Computed values

Calculations on Bi on Si's site next to Pt on Si's site in diamond cubic Si (Fd-3m) (in its lowest form at each charge) with DD-r2SCAN (remark: the spin is unsure) yield a minimum principal component of the elastic dipole tensor for q = 0 (positive = expansive) of 0.8 eV, a second-largest principal component of the elastic dipole tensor for charge state 0 (positive if the defect expands the lattice) of 8.2 eV and a highest principal component of the elastic dipole tensor, P_max (charge state 0, positive for expansion of the host) of 17.2 eV.

Calculations on Ir(CH3C(O)CHC(CH2)O) adsorbed on Ir(100) with rev-vdW-DF2 (remark: this method missed its lab check) yield an E_f (vs. Ir(s), CH4(g), H2O(g), H2(g)) of 4.48 eV.

With DD-PBE0 on HSE06 geometries, we obtain for a Mg substitutional on Ti next to a N substitutional on O in anatase (TiO2) (charge 0, spin 1/2, about Cs symmetry, nucleus: Ti with 6 O at 1.90 to 1.97 Å, 4.5 Å from the atom with the most spin, mean of 2 alike) an A_iso(⁴⁷Ti) of -0.55 MHz, a ⁴⁷Ti anisotropic hyperfine coupling b (A∥ = a + 2b) of -0.10 MHz, a CQ(⁴⁷Ti) of 11.8 MHz and a net unpaired spin inside the atomic Voronoi polyhedron of 0.000 electrons.

Calculations on the gas-phase oxidative addition Ru(acac)2(CO) + HI → RuH(acac)2I(CO) (acac: acetylacetonate) with transition-state theory with Eckart tunneling on PW6B95-D3(BJ)//ωB97X-D3(BJ) (remark: the same calculation in ωB97M-V missed its lab check on rates; may be far slower at low pressure) yield a log10 rate constant (cm3 molecule-1 s-1, 100 °C, high-P limit) of -17.4, a log10 rate constant (cm3 molecule-1 s-1, 200 °C, high-P limit) of -16.6, a log10 rate constant (cm3 molecule-1 s-1, 300 °C, high-P limit) of -16.1 and a log10 rate constant (cm3 molecule-1 s-1, 400 °C, high-P limit) of -15.7.

With LC-ωPBE-D3(BJ)/SMD//B3LYP-D4, we obtain for Si–N bond cleavage by aqueous HF2⁻ in the silicon nitride cluster model SiF3-NHSiH3 (microsolvated with 1 extra H2O, 1 mol·L⁻¹ etchant, associative (via adduct)) (remark: this method missed its lab check; with so few waters the barrier may be far off; ωB97M-V's Si-N barriers are far below those from measured etch rates) an effective activation Gibbs energy at 25 °C (maximum rise above the lowest preceding minimum, reactants included) of 30.5 kJ mol⁻¹ and a base-10 logarithm of the per-bond Eyring rate in s⁻¹ at 25 °C and an etchant concentration of 1 mol L⁻¹ of 7.4.

Calculations on vacancy-mediated migration of Ni in hexagonal MoC (P-6m2) (on the Mo sublattice, in a pair with one Mo vacancy) with optB86b-vdW on r2SCAN geometries (remark: not checked against measurements; activation energies built on it missed their lab check) yield an Em in the (001) plane of 2.85 eV, an upper bound on the barrier to 3D long-range migration, Em of 3.38 eV and a highest transition-state energy among the impurity hops, referenced to the ground-state impurity–vacancy complex of 1.99 eV.

Calculations on vacancy-mediated migration of Sb in cubic NbC (Fm-3m) (on the C sublattice, in a pair with one C vacancy) with r2SCAN (remark: not checked against measurements) yield an impurity–vacancy binding energy (positive if attractive) of -0.03 eV.

With HSE06, we obtain for Zr on Hf's site next to a vacancy of O in HfO2 (Pca21) (charge -1, spin 1/2, on the O site with 4 Hf at a mean 2.18 Å, about C1 symmetry, nucleus: Zr with 6 O at 2.10 to 2.42 Å, part of the defect and with the most spin) (remark: hardly checked against measurements for such a metal; much of the isotropic part may be the PAW potential's error; the isotropic part is numerically unsure by about 3 MHz; the electron may be partly the host's own; the orbital term is left out, and may be large; the isotropic part lacks core polarization) a ⁹¹Zr hyperfine interaction tensor eigenvalue closest to zero of 27.8 MHz, an intermediate-magnitude principal value of the ⁹¹Zr hyperfine tensor of 43.1 MHz and a largest-magnitude principal value of the ⁹¹Zr hyperfine tensor of 66.1 MHz.

With ωB97M-V/SMD//B3LYP-D4, we obtain for the aqueous cleavage of the Si-B bond of Si(OH)3-BH3⁻ (a cluster model of boron-doped silicon) by F⁻ (microsolvated by 3 additional H2O, c(etchant) = 1 mol/L, dissociative path) (remark: this method missed its lab check; continuum solvation is poor at so high a charge) a gas-phase electronic contribution to the activation free energy at 25 °C of 310.0 kJ mol⁻¹, an implicit solvation term in ΔG‡ (25 °C) of -226.9 kJ mol⁻¹, a ΔZPVE term in ΔG‡ (25 °C) of 8.5 kJ mol⁻¹, a thermal enthalpy part of the Gibbs energy barrier at 25 °C of -7.4 kJ mol⁻¹ and an entropy correction (-TΔS) to the Gibbs activation energy at 25 °C of 69.2 kJ mol⁻¹.

With HSE06 ΔSCF on r2SCAN geometries, we obtain for an O atom (neighbours Ga at 1.81 Å (which has 4 O), Ga at 1.91 Å (6 O), Ga at 1.95 Å (5 O)) in amorphous Ga2O3 (defect-free, quenched sample 5) (remark: not checked against measurements; a learned potential made the glass) a XPS chemical shift ΔEb of the O 1s level relative to its mean in the defect-free film of -0.15 eV.

Calculations on the band of the bend of CH bonded to two C and Hf (mixed with the Si-O stretch of OH bonded to Si; the 4th highest in wavenumber of 5 such; 5 modes per cell) at the reacting site after the step O-Hf(C5H5)2Cl* + H2O → O-Hf(C5H5)2(OH)* + HCl (earlier: HfCp2Cl2 binds at O-H and loses Cl as HCl) on α-cristobalite SiO2(101) with 4.9 single silanols per nm² (1.6 nm² cell) with PBEsol (remark: not checked against measurements; another conformer than in r2SCAN+rVV10; the product may have lower forms; rough, from few k-points) yield an IIR per cell (in-plane, x + y) of 240 km/mol.

With harmonic transition-state theory on optB88-vdW//rev-vdW-DF2, we obtain for the reaction Ti(CH3CH(CH3)O)2* + H* → Ti(CH3CH(CH3)O)* + CH3CH(CH3)OH* on Si/Ti-terminated C54-TiSi2(131) (axes a < b < c) (remark: the same calculation in rev-vdW-DF2 missed its lab check on barriers; no saddle was found on the path) a log10 of the forward rate constant in site⁻¹ s⁻¹ at 200 °C and unit coverages of -11.0, a log10 of the forward rate constant in site⁻¹ s⁻¹ at 300 °C and unit coverages of -6.6, a log10 of the forward rate constant in site⁻¹ s⁻¹ at 400 °C and unit coverages of -3.5 and a log10(k_rev/s⁻¹) at 300 °C, per site at unit coverages of 9.4.

With HSE06, we obtain for an N vacancy near the interface of pseudomorphic Al0.5Ga0.5N on GaN(0001) (6.1 Å into the Al0.5Ga0.5N from interface 1, the Ga face, (0001), of GaN against Al0.5Ga0.5N, at a site bonded to 2 Al + 2 Ga) (remark: one site in one model; this method missed its lab check) an isotropic 69Ga hyperfine parameter at the most spin-polarized atom in charge state +2 of 96.9 MHz.

With r2SCAN + T-matrix and Boltzmann transport, we obtain for a W substitutional on C in 4H-SiC (4H crystal, +2 charged defects at 1E20 cm^-3, W relaxes away from the C h-site, interstitial-like with an adjacent vacancy, no scattering by free electrons or holes, direction-averaged) (remark: this method missed its lab check on dopants that give free carriers; the defect's scattering is probably a little low) a lattice thermal conductivity κL at 300 K for a boundary mean free path of 20 nm of 19.6 W/(m K), a lattice thermal conductivity κL at 300 K for a boundary mean free path of 100 nm of 32.7 W/(m K) and a lattice thermal conductivity κL at 300 K for a boundary mean free path of 1000 nm of 43.4 W/(m K).

With r2SCAN, we obtain for Al on C's site next to a vacancy of C in C (Fd-3m) (net spin 0 μB at charge +1 and 1 μB at charge 0) (remark: this method missed its lab check) a (+/0) thermodynamic transition level above the valence band edge of 0.32 eV and a (+/0) thermodynamic transition level below the conduction band edge of 4.04 eV.

Calculations on a Si substitutional on Y next to an O-site vacancy in cubic Y2O3 (Ia-3) (charge +3, on the Y site with 6 O at 2.25 to 2.33 Å, atom: Y with 5 O at 2.13 to 2.49 Å, 2.4 Å from the defect) with r2SCAN ΔSCF (remark: such values missed their lab check, which had only other elements) yield a ΔEB(Y 3d) relative to the same site in the perfect lattice of 1.23 eV, an Y 3d core-level binding energy shift relative to the average over Y sites in the perfect crystal of 1.31 eV, an initial-state contribution to the Y 3d core-level shift relative to the same site in the perfect crystal of 1.29 eV and a core-hole screening component of the yttrium 3d XPS chemical shift vs. the same crystallographic site in the defect-free crystal of -0.06 eV.

With transition-state theory with Eckart tunneling on PBE0-D3(BJ)//ωB97X-D3(BJ), we obtain for the gas-phase ligand exchange SnCl2 + Si(CH3)3(N(CH3)2) → Sn(N(CH3)2)Cl + SiCl(CH3)3 (remark: not checked against measurements) a log10 rate constant (cm3 molecule-1 s-1, 100 °C, high-P limit) of -24.5, a log10 rate constant (cm3 molecule-1 s-1, 200 °C, high-P limit) of -22.9, a log10 rate constant (cm3 molecule-1 s-1, 300 °C, high-P limit) of -21.8 and a log10 rate constant (cm3 molecule-1 s-1, 400 °C, high-P limit) of -20.9.

Calculations on a Ti substitutional on Hf next to an Y substitutional on Hf in ordered Hf0.5Zr0.5O2 (Pc) (polar orthorhombic, layer-by-layer Hf/Zr ordering on (001), defect charge -1) with r2SCAN (remark: such values missed their lab check, which had only other elements) yield an initial-state Zr 3d core-level binding energy shift relative to the pristine crystal for an atom 3.4 Å from the defect center of -0.37 eV.

With rev-vdW-DF2, we obtain for bond scission in SiH3N(CH3)2* to give N(CH3)2* and SiH3* on Si-terminated NbSi2(10-12) with a pre-existing Cl adlayer of 9.1 atoms per nm² (supercell area of 1.53 nm²) (remark: the layer has a lower arrangement that the search missed; the surface itself rearranges; the layer rearranges into a higher form than its reference, and a lower one may exist; the search may have missed a lower arrangement of the layer; may include a further rebuilding of the surface) a length of the breaking N-Si bond in the transition state of 2.69 angstrom, a TS imaginary mode frequency with a frozen slab (absolute value) of 110 cm⁻¹, a net Bader charge of the adsorbate at the transition state of -0.92 e and a zero-point energy correction to the forward activation energy of -0.05 eV.

Calculations on the reaction SiH4* + Cl* → SiH3* + HCl* on Si-terminated PtSi(011) (axes b < a < c) precovered with 6.3 Cl per nm² (1.58 nm² cell) with rev-vdW-DF2 (remark: this method missed its lab check on clean surfaces' barriers; the surface itself rearranges; only an estimate, as no saddle converged) yield a reverse activation barrier from the separately adsorbed products of 0.80 eV.

Calculations on an O atom (in C5HF6O2; bonded to C, and to Zn of the surface) of reacted hexafluoroacetylacetone (enol) (split into C5HF6O2 (on Zn) and H (on O)) on fluorinated ZnO(10-10) surface of wurtzite, 11.9 F per nm² (adsorbate coverage of 0.75 per nm²) with PBEsol ΔSCF on r2SCAN+rVV10 geometries (remark: its lab check passed, but had no case like this; the surface is metastable, as it has a lower form; other products may be lower) yield an O 1s core ionization energy (relative to the vacuum level of the surface with no adsorbate, calibrated using one experimental peak) of 538.15 eV and an oxygen 1s core-electron binding energy shift (ΔCEBE) from the same level in the substrate of 0.95 eV.

With binary-encounter-Bethe (BEB) theory on Hartree-Fock orbitals with an ωB97M-V threshold, we obtain for gaseous Ti(OMe)4(AsH3) (name: (arsine)tetramethoxotitanium) (remark: not checked against measurements) a Maxwell-averaged electron ionisation rate coefficient ⟨σv⟩ at Te = 2 eV of 4.3e-16 m³/s, a Maxwell-averaged electron ionisation rate coefficient ⟨σv⟩ at Te = 3 eV of 3.8e-15 m³/s, a Maxwell-averaged electron ionisation rate coefficient ⟨σv⟩ at Te = 5 eV of 2.7e-14 m³/s and a Maxwell-averaged electron ionisation rate coefficient ⟨σv⟩ at Te = 10 eV of 1.5e-13 m³/s.

With HSE06, we obtain for interstitial H (charge 0; as H on metal; nearest metals Zn at 1.8 Å, Zn at 1.8 Å, In at 2.7 Å, Ga at 2.9 Å and In at 3.1 Å) in amorphous InGaZnO4 with a low mass density of 4.75 g cm⁻³ (remark: not checked against measurements; a learned potential made the glass; the structure isn't a minimum in HSE06) a negative-U indicator E(q) − [E(q+1) + E(q−1)]/2, positive if this form is never stable, counting only the hydride at -1 of 2.22 eV.

Calculations on an ordered monolayer of the carboxylic acid C3H6O2 (R-COOH → RCOO* + ½ H2, R = ethyl) on bare Pt(111) (3.75 molecules per nm², 1 per cell) with optB88-vdW on rev-vdW-DF2 geometries (remark: this kind of calculation missed its lab check; such changes were mostly too negative; noisy by about 0.05 eV) yield a work function shift relative to the uncoated surface of -1.87 eV.

With TASK, we obtain for carbon on the oxygen site with added hydrogen near the interface of a-HfO2 on a-InGa3Zn2O8 (a-InGa3Zn2O8 side of interface 2, d = 6.8 Å) (remark: one site in one model; a metastable level in HSE06; includes a wider rearrangement of the stack; the same calculation in HSE06 missed its lab check) a thermodynamic transition level ε(0/-1) relative to the valence band maximum of amorphous InGa3Zn2O8 of 1.00 eV.

Calculations on the aqueous cleavage of the Si-N bond of Si(OH)3-N(SiH3)2 (a cluster model of silicon nitride) by H3PO4 with H3O⁺ (3 further explicit waters, etchant at 1 mol/L, its parts already together, associative path) with ωB97M-V/C-PCM//B3LYP-D4 (remark: this method missed its lab check; ωB97M-V's Si-N barriers are far below those from measured etch rates) yield an effective activation Gibbs energy at 25 °C (maximum rise above the lowest preceding minimum, reactants included) of 53.8 kJ mol⁻¹ and a log10 of the pseudo-first-order Eyring rate constant per bond in s⁻¹ at 25 °C and 1 mol/L preassociated etchant of 3.4.

With r2SCAN on HSE06 geometries, we obtain for an Os substitutional on Sn in rutile SnO2 (P42/mnm) (charge +1, spin 3/2, about D2h symmetry) a combined contribution of all oxygen atoms to the net spin magnetisation of 0.92 electrons, a combined contribution of all osmium atoms to the net spin magnetisation of 2.01 electrons and a combined contribution of all tin atoms to the net spin magnetisation of 0.06 electrons.

With HSE06, we obtain for a Bi substitutional on Si in sinoite (Si2N2O) (lowest-energy configuration for each charge state) (remark: not checked against measurements) a (+/0) thermodynamic transition level above the valence band edge of 1.90 eV, a pressure dependence of the (+1/0) level above EV, d(ET − EV)/dP of 26 meV/GPa and a rate of change with pressure of EC − ET for the (+1/0) level of 31 meV/GPa.

With rev-vdW-DF2, we obtain for interstitial Si in the Pd(111) subsurface (1.7 Si/nm², most stable site at a depth of 2.15–4.3 Å) (remark: metastable, as a structure with a displaced host atom lies lower) a vertical position of Si above the clean surface's outermost atoms of -3.20 angstrom, a Si–Pd NN distance of 2.21 angstrom and a Bader charge on Si of 1.79 e.

With RPBE//r2SCAN+rVV10, we obtain for the etch step (*N)2SiF2 + HCl(g) → (*N)SiClF2 + *NH (HCl breaking the Si-N back bond; once the site has reacted with 1 HF; the site also has a dative bond to *NH2) on F/NH-terminated β-Si3N4(0001) (6.0 F/nm², 6.0 NH/nm²) (cell area 1.50 nm²) (remark: not checked against measurements) a pre-reaction adsorption energy (negative = favorable) of -0.03 eV.

Calculations on Zr on Al's site next to a vacancy of Al in wurtzite AlN (P63mc) (charge -2, atom: N with 3 Al at 1.78 to 1.80 Å, 2.1 Å from the defect) with HSE06 ΔSCF on r2SCAN geometries (remark: such values missed their lab check) yield an EB(N 1s) − EB(N 1s, perfect crystal) of -2.69 eV.

With r2SCAN+rVV10, we obtain for Ca (single atom) / free-standing pristine 1L 1T-ZrS2 (remark: this method missed its lab check; may not be converged) an energy at the penetration transition state, referenced to the free atom of 0.67 eV and an energy relative to bulk Ca at the transition state for passing through of 2.90 eV.